Within r2SCAN, an O_i-In_Si pair in diamond cubic silicon (charge 0, Cs symmetry, local vibrational mode: the highest of 2, an asymmetric Si-O-Si stretch) is found to have a Δω_harm (¹⁶O → ¹⁸O at the defect O) of -48.3 cm-1.
Within HSE06, the Li_Hf defect in monoclinic hafnia (charge -2, spin 1/2, about C1 symmetry, nucleus: Hf with 7 O at 2.04 to 2.22 Å, 2.21 Å from the atom with the most spin) (remark: this charge is never the stable one) is found to have an atomic spin population (Voronoi partitioning) of -0.011 electrons, a site-projected net spin of p character (PAW sphere) of -0.001 electrons and a d-orbital spin population in the atom's PAW sphere of -0.012 electrons.
Within HSE06//r²SCAN+rVV10, the reaction NH2(surface) + 1/2 Cl2(g) → Cl(surface) + 1/2 N2(g) + H2(g) on β-Si3N4(0001) carrying NH2 at 6.0 per nm² and NH at 6.0 per nm², with 6.0 NH2 per nm² converted to Cl (1.50 nm² slab cell) (remark: not checked against measurements) is found to have an integral reaction energy at this coverage, averaged from zero coverage of -0.21 eV.
The reaction H2 → H* + H* on bare RuO2(110) (1.18 nm² cell) was studied in optB88-vdW//r²SCAN+rVV10 (remark: not checked against measurements; its electronic state is in doubt; r2SCAN+rVV10's magnetism here may be an artefact), where its reaction energy to the adsorbed products, relative to the separated reactants equals -0.93 eV.
Within r²SCAN+rVV10//rev-vdW-DF2, SiBr3I adsorbed on C54-TiSi2(111) with Si termination (remark: the same calculation in rev-vdW-DF2 missed its lab check) is found to have an E_ads (negative if bound) of -0.51 eV and a reaction energy of formation from gaseous HBr, SiH4, HI and H2 of -3.54 eV.
Within r²SCAN+rVV10, AlCl3* on bixbyite Y2O3(111) fluorinated with 3.1 bridging F per nm² (molecular adsorption, coverage 0.52 nm⁻²) (remark: not checked against measurements) is found to have an adsorption energy referenced to half a gas-phase Al2Cl6 molecule of -2.89 eV.
An In atom (bonded to 6 O; 3.89 Å from the defect) at an O vacancy (charge 0; the missing O was bonded to 1 In and 3 Zn; nearest metals In at 1.7 Å, Zn at 1.7 Å, Zn at 1.7 Å, Zn at 2.6 Å and Zn at 3.3 Å) in amorphous In-Zn-O with In:Zn = 1:1 was studied in HSE06 on r²SCAN geometries (remark: such values missed their lab check, which had only other elements; a learned potential made the glass), where its ¹¹⁵In NMR quadrupolar coupling parameter C_Q equals -172 MHz.
Within r²SCAN+rVV10, one Cl2 molecule in organosilica glass (SiCOH) with Si:CH3 = 3:1 (model composition Si30C10O55H30) (TS geometry at one supercell's bottleneck, centred 0.96 Å from the nearest atom of the empty host, with a closest Cl–H contact of 2.58 Å) (remark: the glass is a bond-switching model; a lower path may be missing) is found to have a harmonic wavenumber ν̃ of the highest-frequency guest mode in a rigid glass matrix of 550 cm-1, a 2nd highest guest harmonic frequency in the frozen-host approximation of 160 cm-1, a 3rd highest harmonic eigenfrequency of the guest with the glass immobilised of 120 cm-1, a harmonic wavenumber ν̃ of the 4th highest guest mode in a rigid glass matrix of 100 cm-1 and a harmonic wavenumber ν̃ of the 5th highest guest mode in a rigid glass matrix of 70 cm-1.
A periodically ordered alloy containing 1 In_Al per 8 Al lattice sites in AlN (aluminum nitride) [P6_3mc, #186] (WZ structure, P3m1 Al7InN8 cell, charge state q = 0, tension ∥ [0001], other σ_ij = 0) was studied in RPBE (remark: not checked against measurements; earlier instabilities weren't tested), where its ideal strength in tension (first peak of the true stress vs. strain curve) equals 29.9 GPa, its engineering tensile strain at peak stress equals 12.5 % and its relative change in theoretical tensile strength σ_th vs. the pure host equals -15.7 %.
the gas-phase dissociative electron attachment e⁻ + InMe2(dmp) → InMe2⁻ + dmp (dmp: 3-dimethylaminopropyl) was studied in r²SCAN-D4//ωB97X-D3(BJ) (remark: not checked against measurements), where its thermochemical reaction threshold ΔE(0 K) equals 1.77 eV.
Within r2SCAN, an O atom (neighbours Zn at 1.96 Å (which has 4 O), Zn at 1.98 Å (4 O), In at 2.08 Å (5 O), In at 2.51 Å (6 O)) in amorphous In-Ga-Zn oxide (In:Ga:Zn = 2:1:3) (defect-free, quenched sample 2) (remark: not checked against measurements; a learned potential made the glass) is found to have an initial-state O 1s core-level shift (CLS) from the mean O binding energy in the defect-free film of -0.06 eV.
Within ωB97M-V//ωB97X-D3(BJ), gaseous GeCl(NMe2)2⁺ (cation of: chlorobis(dimethylamido)germanium) is found to have a spin multiplicity of the ground state of 1.
The Cu_Zr defect in monoclinic zirconium dioxide (chemical potentials referenced to the elemental phases) was studied in HSE06 (remark: a hybrid suits this metal reservoir poorly; not checked against measurements), where its midgap formation energy equals 9.58 eV, its most stable charge state with the Fermi level at midgap equals -2 e, its defect formation energy of the +3 charge state for E_F at the valence band edge equals 9.73 eV, its defect formation energy of the +2 charge state for E_F at the valence band edge equals 10.38 eV, its defect formation energy of the +1 charge state for E_F at the valence band edge equals 11.10 eV and its defect formation energy of the -1 charge state for E_F at the valence band edge equals 13.45 eV.
Within LAK on r²SCAN geometries, an O atom (bonded to 2 In and 1 Ga; to 2 In and 2 Ga without the defect; 2.55 Å from the defect) at an O vacancy (charge 0; the missing O was bonded to 2 In and 1 Ga; nearest metals Ga at 1.5 Å, In at 1.7 Å, In at 2.7 Å, Ga at 3.1 Å and Ga at 3.2 Å) in amorphous In-Ga-O with In:Ga = 1:1 (remark: such values missed their lab check; a learned potential made the glass) is found to have a C_Q (e²qQ/h) of ¹⁷O of 3.90 MHz.
Within HSE06 on r²SCAN+rVV10 geometries, rock salt AlN with Ca on 25% of the cation sites and Ta on 12.5% of the cation sites (stress-free, one quasi-random Al30Ca12Ta6N48 cell) (remark: the same calculation in r2SCAN+rVV10 missed its lab check) is found to have an energy relative to the wurtzite phase of 193.2 meV per formula unit.
Y on Si's site in alpha-quartz SiO2 [P3221] (charge 0, spin 1/2, about C1 symmetry, nucleus: O with 1 Si at 1.67 Å and 1 Y at 2.59 Å, with the most spin) was studied in r²SCAN on HSE06 geometries (remark: in a test radical the isotropic part was over 25% off the all-electron value), where its Fermi contact hyperfine coupling a_iso of ¹⁷O equals -95.6 MHz and its A_dip(¹⁷O) (A∥ = A_iso + 2A_dip) equals -127 MHz.